Computed values

Calculations on Zr3Rh2Ir (No. 65) with DFT (r2SCAN) yield an electrons per atom (filled shells, Zr 4d) of 2.9, a band centre from the Fermi level (filled shells, Zr 4d) of -3.20 eV, an electrons per atom (filled shells, Rh 4d) of 8.3, a band centre from the Fermi level (filled shells, Rh 4d) of -3.20 eV, an electrons per atom (filled shells, Ir 5d) of 8.0 and a band centre from the Fermi level (filled shells, Ir 5d) of -3.58 eV. With DFT (r2SCAN), we obtain for ordered NiGe0.5Si0.5 (No. 11) an electrons per atom (filled shells, Si 3p) of 2.9 and a band centre from the Fermi level (filled shells, Si 3p) of -4.56 eV.